Calculated properties

compound & space group & system & theory & remark & result \\
\hline
2H-MoS2 & P63/mmc & Ru-on-Mo substitution & HSE & - & classical barrier for nonradiative electron capture in the +1 charge state 0.85 eV; vertical emission energy for radiative electron capture by the +1 state 0.83 eV \\
clean Si(001)-2×1 & - & band of the Si-H stretch of SiH bonded to three Si (one mode per cell) at the reacting site after the step SnH4(g) → SnH3* + H* (at neighbouring atoms of two dimers in one row (bare Si and bare Ge)), 2.4 nm² cell & GGA-PBEsol & the product may have lower forms & harmonic vibrational wavenumber ν̃ 2103 cm^-1 \\
bixbyite In2O3 & Ia-3 & Os-on-In substitution, 6-coordinate In site, mean In–O bond length 2.18 Å, spin-only moments 3 μB (charge +2) and 2 μB (charge +1) & r²SCAN & the host also self-traps holes; such values missed their lab check & emission FWHM at 0 K for hole capture in charge state +1 0.43 eV \\
bare Ru(0001) & - & band of the antisymmetric stretch of H bonded to Ru and Si (mixed with the symmetric stretch of H bonded to Ru and Si; bend of SiH bonded to three Ru; one mode per cell) at the reacting site before the step Cl* + SiH3* → SiH3Cl (earlier: SiH3Cl dissociates at its bond to Cl), 1.0 nm² cell & GGA-PBEsol & not checked against measurements & IR band intensity per simulation cell (electric field along the surface normal) 0.9 km/mol \\
hydroxylated β-Ga2O3(010), with 5.8 terminal OH and 5.8 bridging OH per nm² & - & surface Ga atom (bonded to 3 O, and to N of the adsorbate; 1.6 Å below the adsorbate-free surface's top heavy atom) beside the adsorbed product of the step OH* + N2H4 → NHNH2* + H2O, coverage 0.73 per nm² & HSE06 ΔSCF on r2SCAN+rVV10 geometries & its lab check passed, but had no case like this; its calibration, in a metal, may not carry over; the product may have lower forms & Ga 2p3/2 binding energy (referenced to the vacuum level of the adsorbate-free surface, calibrated to one measured line) 1122.50 eV \\
Si2H6 adsorbed on Co/Si-terminated CoSi(100) precovered with 3.4 CO per nm² & - & 1.17 nm² cell & RPBE//rev-vdW-DF2 & the same calculation in rev-vdW-DF2 missed its lab check on clean surfaces; it may split as it lands & Ead (negative = bound) -1.27 eV \\
bare m-HfO2(-111) surface & - & Cl atom (bonded to Si, and to Hf of the surface; Cl-Si 2.37 Å, Cl-surface Hf 2.70 Å; one of 2 alike) of intact adsorbed Si2Cl6, adsorbate coverage of 0.76 per nm² & r2SCAN on r2SCAN+rVV10 geometries & at best metastable, as a reacted form is lower & Q_Bader of Cl (ground state) -0.70 e; Bader charge on Cl in the core-hole state, including the charge of the hole -0.01 e; adsorbate's uptake of Bader electrons in response to core ionisation (overstates the charge transfer) 0.18; range of initial-state Cl 2p3/2 core-level shifts among like atoms (max − min) 0.46 eV \\
hexagonal SiC & P63mc & tungsten on the silicon sublattice at the Si core of a basal 90° Shockley partial, 4H polytype, Burgers vector 1/3⟨1-100⟩, line along ⟨11-20⟩, glide plane (0001), core structure: glide set, with the double-period reconstruction, one defect per 12.3 Å of line & HSE06 on r2SCAN geometries & not checked against measurements & +1/0 charge-state transition energy in the bulk crystal, away from the dislocation, referenced to the bulk valence band edge 1.69 eV; 0/-1 charge-state transition energy in the bulk crystal, away from the dislocation, referenced to the bulk valence band edge 3.13 eV \\
a 6-layer stack of WS2 in AbA BcB AbA BcB CaC AbA stacking & - & sites lettered from the bottom, anions in capitals & HSE06-D3(BJ) on r2SCAN+rVV10 geometries & not checked against measurements & electrostatic potential step Δφ across the slab (vacuum above minus below) -146.1 mV; P_2D (out of plane, positive upward) -1.294 pC/m \\
Ir(111), with a quarter layer of O in fcc hollows (2×2) & - & C atom (bonded to O and Co, and to Ir of the surface; one of 2 alike) of intact adsorbed CoCp(CO)2, coverage 0.98 per nm² & r2SCAN+rVV10 & at best metastable, as a reacted form is lower; a bond of the surface opens & carbon–oxygen bond length 1.18 angstrom; carbon–cobalt bond length 1.94 angstrom; C–Ir(surf) bond length 1.95 angstrom; perpendicular height above the outermost heavy atom of the adsorbate-free substrate 0.8 angstrom \\
O on N's site with added H near the interface of Al2O3 on GaN(0001) & - & distance from interface 1 4.1 Å, within GaN, (0001) Ga-face in contact with Al2O3 & HSE & one site in one model; the passivant doesn't stay bonded at the defect & net spin magnetic moment in charge state 0 0.00 Bohr magnetons \\
GaP & - & defect pair of a Zn-on-Ga substitution and a Zn-on-Ga substitution, charge -1, spin 1/2, about C2v symmetry, nucleus: Ga with 4 P at 2.32 to 2.37 Å, 2.32 Å from the atom with the most spin, mean of 2 alike & PBEsol on HSE06 geometries & probably depends on the cell's size; the isotropic part lacks core polarization & ⁶⁹Ga isotropic hyperfine coupling -19.7 MHz; axial hyperfine coupling constant b of ⁶⁹Ga (with A∥ = a + 2b) -0.71 MHz \\
SiHMe3 adsorbed on hydroxylated rutile SnO2(110), with 4.7 terminal OH and 4.7 bridging OH per nm² & - & associative (non-dissociative) adsorption at 0.78 nm⁻² & ωB97M-V//r2SCAN+rVV10 & not checked against measurements; depends on the slab's thickness; at best metastable, as a reacted form is lower in r2SCAN+rVV10 & energy of adsorption, negative when adsorption is favorable -0.45 eV \\
GaN & - & Ru-on-Ga substitution, charge 0, spin 1/2, about Cs symmetry, nucleus: Ga with 4 N at 1.94 to 1.96 Å, 3.11 Å from the atom with the most spin, mean of 2 alike & r2SCAN on HSE06 geometries & - & ⁶⁹Ga quadrupole coupling constant -4.40 MHz; integrated spin magnetization in the atom's Voronoi volume 0.000 electrons \\
β-Si3N4(0001) with 6.0 NH2 and 6.0 NH per nm² & - & etch step (*N)2SiF2 + H2O(g) + H2O(g) → (*N)SiF2(OH) + *NH + H2O(g) (H2O breaking the Si-N back bond, with a second H2O as the proton's relay; once the site has reacted with 1 HF; the site also has a dative bond to *NH2), 1.50 nm² cell & HSE06-D3(BJ)//r2SCAN+rVV10 & - & calculated gap between the highest occupied and lowest unoccupied levels of the thin slab before reaction, including surface states 4.40 eV; highest occupied orbital energy of the initial slab on the absolute vacuum scale -5.19 eV; energy of the lowest unoccupied state of the initial slab, referenced to vacuum -0.79 eV \\
alpha-Al2O3 & R-3c & Zn on Al's site next to a vacancy of O, in its lowest form at each charge & HSE & the supercell may bias an open shell's anisotropy; not checked against measurements & lowest principal elastic dipole moment at charge 0 (positive sign: defect expands the lattice) 2.3 eV; intermediate principal elastic dipole component, charge 0 (sign convention: positive = expansive) 5.0 eV; largest principal value of the elastic dipole tensor in charge state 0 (positive for lattice expansion) 9.4 eV \\
La2Si2O7 in the amorphous state & - & one Ar atom & r2SCAN+rVV10 & not checked against measurements; a learned potential made the glass & dissolution energy at the most favourable site (referenced to the free gas, negative for binding, 5-cell median) 0.37 eV; dissolution energy at the most favorable site including zero-point energy (referenced to the free gas, negative for binding, median across 5 cells) 0.40 eV \\
MgF2(110) slab & - & ligand transfer F* + SiCl4 → Cl* + SiFCl3, which hands Cl to a top Mg atom (originally bonded to 5 F), 1.58 nm² supercell & RPBE//r2SCAN+rVV10 & not checked against measurements & energy of the deepest minimum found relative to the separated reactants 0.06 eV \\
Nb & Im-3m & Rh on Nb's site & GGA-PBEsol & this method makes the host too soft in shear; a doubtful electronic state; this method missed its lab check & change in defect formation energy at -1.5% volumetric strain under hydrostatic deformation -88 meV; change in defect formation energy at +1.5% volumetric strain under hydrostatic deformation 87 meV; change in defect formation energy at -2% biaxial strain in the (110) plane -51 meV; change in defect formation energy at +2% biaxial strain in the (110) plane 77 meV; ΔEf at -1% strain under uniaxial stress along [100] -19 meV; ΔEf at +1% strain under uniaxial stress along [100] 17 meV \\
the reaction SiHCl3* → SiCl3* + H* on Si-terminated C54-TiSi2(111) precovered with 8.8 Br per nm² & - & 1.36 nm² cell & harmonic transition-state theory on optB88-vdW//rev-vdW-DF2 & the same calculation in rev-vdW-DF2 missed its lab check on clean surfaces' barriers; the layer has a lower arrangement that the search missed; the surface itself rearranges; the search may have missed a lower arrangement of the layer; may include a further rebuilding of the surface; the layer is metastable; may be too fast, as any rise to the separated fragments isn't counted & log10(reaction probability per collision from the gas) at 300 °C, site blocking by the layer ignored -12.8 \\
amorphous ternary oxide containing indium and gallium in a mole ratio of 2 to 1 & - & O atom (bonded to 4 In at 2.15 to 2.36 Å), defect-free, melt-quenched sample 4 & LAK on r2SCAN geometries & such values missed their lab check; a learned potential made the glass & ¹⁷O quadrupolar coupling constant C_Q 2.52 MHz \\
single Pb atom on suspended single-layer 1T-SnS2 with one V_S in the top face & - & - & r2SCAN+rVV10 & this method missed its lab check & binding energy at the most stable site, relative to the free atom (positive = bound) 3.27 eV; energy at the penetration transition state, referenced to the free atom -1.32 eV; formation energy at the most stable site, referenced to bulk Pb -0.17 eV; energy relative to bulk Pb at the transition state for passing through 1.78 eV; energy at the most stable site relative to an adatom on the pristine sheet -1.04 eV; energy change from an adatom on the pristine sheet to the transition state for crossing the sheet 0.91 eV \\
excess oxygen atom in a-TaB2 & - & avg. over cells, w/o ZPE & r²SCAN & not checked against measurements; a most stable site has a host atom moved to another place, and a lower one may have been missed; a learned potential made the glass & incorporation energy per atom at the most stable site (triplet O2 gas reference) -2.47 eV \\
reaction Al(CH3)3I* → Al(CH3)2I* + CH3* on Al/Cu-terminated θ-CuAl2(101) & - & - & rev-vdW-DF2 & - & TS Al···C distance (bond cleavage) 3.50 angstrom; imaginary frequency of the transition state (magnitude, rigid slab) 27 cm^-1; q_Bader(ads) at the TS -0.73 e; zero-point vibrational energy correction to the forward reaction barrier -0.01 eV \\